Q: What does r2SCAN on HSE06 geometries give for the Sr_Hf–H_i complex in m-hafnia (charge 0, spin 1/2, about C1 symmetry, nucleus: Hf with 7 O at 2.04 to 2.23 Å, 3.06 Å from the atom with the most spin) (remark: this charge is never the stable one; the isotropic part lacks core polarization)?
A: The A_iso(¹⁷⁷Hf) is -7.45 MHz and the ¹⁷⁷Hf dipolar HFC A_dip (A∥ = A_iso + 2A_dip) is -0.35 MHz.